Computed values

cubic Ni9Se8 [No. 225] | r²SCAN (remark: metallic, and in good metals electrons carry most of the heat) | bulk over shear modulus: 2.37 | longitudinal sound speed: 4.58 km/s | transverse sound speed: 2.38 km/s | mean sound speed: 2.67 km/s | Debye temperature: 309 K | minimum lattice thermal conductivity: 0.79 W/(m K)
monoclinic KNdW2O8 [No. 12] | r²SCAN | bulk over shear modulus: 2.27 | longitudinal sound speed: 4.83 km/s | transverse sound speed: 2.55 km/s | mean sound speed: 2.85 km/s | Debye temperature: 352 K | minimum lattice thermal conductivity: 0.95 W/(m K)